First-principles data

* amorphous multicomponent oxide with In, Ga and Zn cations in a mole ratio of 1:4:1, Ga atom (bonded to 4 O at 1.83 to 1.91 Å) (the 3rd highest in coupling of 3 such), sample 8, generated by quenching, no defect introduced: r2SCAN with semicore states (remark: such values missed their lab check; a learned potential made the glass) gallium-71 quadrupolar coupling C_Q -21.4 MHz
* amorphous Ga-Zn oxide (Ga:Zn = 5:1), Ga atom (bonded to 4 O; 3.61 Å from the defect) at an O vacancy (charge 0; the missing O was bonded to 3 Ga; nearest metals Ga at 1.4 Å, Ga at 1.6 Å, Ga at 2.6 Å, Ga at 3.3 Å and Ga at 3.3 Å): HSE06 on r2SCAN geometries (remark: such values missed their lab check; a learned potential made the glass; includes a lasting rearrangement of the glass; the sign means little, as η is near 1) gallium-71 quadrupolar coupling C_Q -13.0 MHz
* amorphous Ga-Zn oxide (Ga:Zn = 1:1), Ga atom (bonded to 4 O; 3.49 Å from the defect) at interstitial H (charge -1; as H on metal; nearest metals Zn at 1.7 Å, Zn at 1.8 Å, Ga at 3.0 Å, Ga at 3.1 Å and Ga at 3.1 Å): HSE06 on r2SCAN geometries (remark: such values missed their lab check; a learned potential made the glass; usually not the lowest form at this charge) gallium-71 quadrupolar coupling C_Q 13.7 MHz
* amorphous InGaO_x (In/Ga = 1/5), Ga atom (bonded to 5 O; 3.93 Å from the defect) at an O vacancy holding one H (charge +1; as H on metal; the missing O was bonded to 1 In and 2 Ga; nearest metals Ga at 1.7 Å, In at 2.2 Å, Ga at 2.8 Å, Ga at 3.0 Å and Ga at 3.3 Å): HSE06 on r2SCAN geometries (remark: such values missed their lab check; a learned potential made the glass; includes a lasting rearrangement of the glass) gallium-71 quadrupolar coupling C_Q 17.4 MHz
* amorphous Ga2O3 (a-Ga2O3), Ga atom (bonded to 5 O; 2.65 Å from the defect) at an O vacancy with one H 2.4 Å away (charge -1; as H on metal; the missing O was bonded to 4 Ga; the metals nearest to the vacant site are Ga at 1.2 Å, Ga at 1.5 Å, Ga at 3.2 Å, Ga at 3.4 Å and Ga at 3.4 Å): r²SCAN (remark: such values missed their lab check; a learned potential made the glass; metals trap two of the electrons) gallium-71 quadrupolar coupling C_Q 22.9 MHz, η_Q 0.28
* amorphous Ga-Zn oxide (Ga:Zn = 2:1), Ga atom (bonded to 5 O at 1.85 to 2.24 Å), defect-free, quenched sample 6: r2SCAN with semicore states (remark: such values missed their lab check; a learned potential made the glass) gallium-71 quadrupolar coupling C_Q -15.8 MHz
* amorphous In-Ga-Zn oxide (In:Ga:Zn = 3:2:1), Ga atom (bonded to 4 O at 1.80 to 1.88 Å), defect-free, quenched sample 6: r2SCAN with semicore states (remark: such values missed their lab check; a learned potential made the glass) gallium-71 quadrupolar coupling C_Q -20.5 MHz
* amorphous multicomponent oxide with In, Ga and Zn cations in a mole ratio of 2:3:1, Ga atom (bonded to 4 O; 2.32 Å from the defect) at interstitial H (charge -1; as a hydroxyl; nearest metals Ga at 2.3 Å, Zn at 2.5 Å, Zn at 2.8 Å, Ga at 2.9 Å and In at 2.9 Å): r²SCAN (remark: such values missed their lab check; a learned potential made the glass; it may ionize in a larger cell; metals trap two of the electrons, and in HSE06 such forms are almost never as stable as charge +1) gallium-71 quadrupolar coupling C_Q 11.9 MHz, η_Q 0.50
* amorphous In-Ga oxide (In:Ga = 1:2), Ga atom (bonded to 4 O at 1.81 to 1.90 Å) (the higher in coupling of 2 such), defect-free, quenched sample 6: r2SCAN with semicore states (remark: such values missed their lab check; a learned potential made the glass) gallium-71 quadrupolar coupling C_Q -16.7 MHz
* amorphous In-Ga oxide (In:Ga = 3:1), Ga atom (bonded to 6 O at 1.87 to 2.17 Å), defect-free, quenched sample 5: r2SCAN with semicore states (remark: such values missed their lab check; a learned potential made the glass) gallium-71 quadrupolar coupling C_Q 14.3 MHz
* amorphous multicomponent oxide with In, Ga and Zn cations in a mole ratio of 1:2:1, Ga atom (bonded to 4 O; 3.52 Å from the defect) at an O vacancy (charge +2; the missing O was bonded to 1 In and 2 Ga; nearest metals Ga at 2.1 Å, Ga at 2.3 Å, In at 3.2 Å, In at 3.4 Å and Ga at 3.5 Å): LAK on r2SCAN geometries (remark: such values missed their lab check; a learned potential made the glass; the structure isn't a minimum in HSE06; includes a lasting rearrangement of the glass) gallium-71 quadrupolar coupling C_Q 25.7 MHz
* amorphous GaZnO_x (Ga/Zn = 1/2), Ga atom (bonded to 4 O; 3.79 Å from the defect) at an O vacancy (charge 0; the missing O was bonded to 3 Ga; nearest metals Ga at 1.4 Å, Ga at 1.7 Å, Ga at 2.4 Å, Zn at 3.4 Å and Zn at 3.7 Å): LAK on r2SCAN geometries (remark: such values missed their lab check; a learned potential made the glass; includes a lasting rearrangement of the glass) gallium-71 quadrupolar coupling C_Q 25.0 MHz
* low-density amorphous InGaZnO4 (5.24 g/cm³), Ga atom (bonded to 4 O; 2.24 Å from the defect) at an O vacancy holding one H (charge -1; as H on metal; the missing O was bonded to 1 In, 1 Ga and 1 Zn; nearest metals Ga at 1.5 Å, Zn at 1.7 Å, In at 2.3 Å, Zn at 3.0 Å and Zn at 3.3 Å): LAK on r2SCAN geometries (remark: such values missed their lab check; a learned potential made the glass; it may ionize in a larger cell; metals trap two of the electrons, and in HSE06 such forms are almost never as stable as charge +1) gallium-71 quadrupolar coupling C_Q 12.8 MHz
* amorphous In-Ga oxide (In:Ga = 1:1), Ga atom (bonded to 4 O; 3.81 Å from the defect) at an O vacancy (charge +2; the missing O was bonded to 3 Ga; nearest metals Ga at 2.0 Å, Ga at 2.2 Å, Ga at 2.3 Å, Ga at 3.2 Å and In at 3.5 Å): HSE06 on r2SCAN geometries (remark: such values missed their lab check; a learned potential made the glass) gallium-71 quadrupolar coupling C_Q -11.1 MHz
* amorphous In-Ga-Zn oxide (In:Ga:Zn = 1:3:6), Ga atom (bonded to 4 O at 1.82 to 1.86 Å), defect-free, quenched sample 6: r2SCAN with semicore states (remark: such values missed their lab check; a learned potential made the glass) gallium-71 quadrupolar coupling C_Q 15.4 MHz